First-principles data

Formula; Symmetry; Case; Method; Remark; Result
SnCuAg2; #25; +0.5% uniaxial strain along [001]; PET-OMat-S (machine-learned potential); -; "strain energy E_s 0.090 meV per atom; applied uniaxial stress (σ > 0 for tension) 0.154 GPa"
tetragonal perovskite barium titanium oxide; -; -0.5% biaxial strain in the (100) plane; rigid-ion Morse (force field); doubtful; "strain energy E_s 0.423 meV per atom; mean in-plane stress σ_∥ (positive = tensile) -1.053 GPa"
CoGa3; P42/mnm; -1% uniaxial strain along [001]; DFT-PBE; -; "strain energy E_s 0.461 meV per atom; applied uniaxial stress (σ > 0 for tension) -1.049 GPa"
Ti2LaKO6; #38; +3.6% shear strain between [001] and [100]; SevenNet-l3i5+D3(BJ) (machine-learned potential); doubtful; "strain energy E_s 4.443 meV per atom; shear stress component 3.312 GPa"
WS2; -; sheet, +1% biaxial strain in its plane; rev-vdW-DF2; -; "strain energy E_s 3.016 meV per atom; mean normal membrane stress (tension positive) 1.580 N/m"
Hf3NbN4; C2/m; -2.4% biaxial strain in the (010) plane; DFT-PBEsol; doubtful; strain energy E_s 25.34 meV per atom
NbZrCN; #99; -1.5% biaxial strain in the (001) plane; DFT-PBE; doubtful; strain energy E_s 11.60 meV per atom
B3 aluminum monophosphide; -; +1% biaxial strain in the (001) plane; GFN1-xTB (tight binding); -; "strain energy E_s 1.319 meV per atom; mean in-plane stress σ_∥ (positive = tensile) 0.940 GPa"
ZrTiSi4; F222; -1.2% uniaxial strain along [100]; PET-OMat-S (machine-learned potential); -; "strain energy E_s 1.903 meV per atom; applied uniaxial stress (σ > 0 for tension) -3.297 GPa"
Sn2ZnMgO6; #146; +1.2% biaxial strain in the (0001) plane; rigid-ion Morse (force field); -; "strain energy E_s 3.443 meV per atom; mean in-plane stress σ_∥ (positive = tensile) 4.002 GPa"
MoSeTe; -; two-dimensional (2D) nanosheet, +0.75% uniaxial strain in its plane, at right angles to a shortest lattice vector; PET-OMat-S (machine-learned potential); -; "strain energy E_s 0.525 meV per atom; in-plane uniaxial stress (+ tensile, − compressive) 0.628 N/m"
FeNi3; #166; +3% biaxial strain in the (0001) plane, other dimensions held; EAM (force field); -; "strain energy E_s 23.27 meV per atom; mean in-plane stress σ_∥ (positive = tensile) 10.25 GPa"
MoP (molybdenum monophosphide); #194; +1% biaxial strain in the (0001) plane; SevenNet-l3i5 (machine-learned potential); -; "strain energy E_s 0.931 meV per atom; mean in-plane stress σ_∥ (positive = tensile) 1.021 GPa"
ZrO2; Pca21; -1.5% biaxial strain in the (001) plane; DFT (LDA); -; "strain energy E_s 7.664 meV per atom; mean in-plane stress σ_∥ (positive = tensile) -7.562 GPa"
SiGe; #40; +4.5% shear strain between [001] and [010]; DFT (LDA); -; "strain energy E_s 9.648 meV per atom; shear stress component 3.322 GPa"
Ge2SiN4; Cc; +1.2% biaxial strain in the (001) plane; PET-OMAD-S+D3(BJ) (machine-learned potential); -; "strain energy E_s 4.172 meV per atom; mean in-plane stress σ_∥ (positive = tensile) 5.120 GPa"
wurtzite GaN; P63mc; +0.5% biaxial strain in the (0001) plane; PBEsol+D3(BJ); -; "strain energy E_s 0.714 meV per atom; mean in-plane stress σ_∥ (positive = tensile) 2.015 GPa"
Zn5S3Se2; #160; +1.5% shear strain between [0001] and [1-100]; Stillinger-Weber (force field); -; "strain energy E_s 0.474 meV per atom; shear stress component 0.471 GPa"
Hf2Ge; #140; +1.5% biaxial strain in the (100) plane; DFT-r2SCAN; doubtful; strain energy E_s 7.838 meV per atom
ReMoWS6; -; two-dimensional (2D) nanosheet, +2.4% uniaxial strain in its plane, at right angles to a shortest lattice vector; PET-OMat-S (machine-learned potential); -; "strain energy E_s 6.260 meV per atom; in-plane uniaxial stress (+ tensile, − compressive) 2.763 N/m"
Al2Ni; #11; +1.12% shear strain between [100] and [010]; EAM (force field); -; "strain energy E_s 0.321 meV per atom; shear stress component 0.684 GPa"
AlIn5As6; #8; +3% uniaxial strain along [100]; PET-OMat-S (machine-learned potential); -; "strain energy E_s 6.312 meV per atom; applied uniaxial stress (σ > 0 for tension) 2.308 GPa"
WSSe; -; two-dimensional (2D) nanosheet, -0.75% uniaxial strain along a shortest lattice vector; GFN1-xTB (tight binding); -; "strain energy E_s 0.602 meV per atom; in-plane uniaxial stress (+ tensile, − compressive) -0.857 N/m"
Ti3HfSi4; #47; -0.75% uniaxial strain along [001]; MACE-MPA-0 (machine-learned potential); -; "strain energy E_s 0.316 meV per atom; applied uniaxial stress (σ > 0 for tension) -0.880 GPa"